Simulation summary

Within r2SCAN+rVV10, Si5C5H2 [P-3m1] is found to have a volume of 10.2 Å3/atom.
V₂BiCs₃O₈ [P-3m1, No. 164] was studied in DFT-r2SCAN, where its volume equals 19.6 Å3/atom.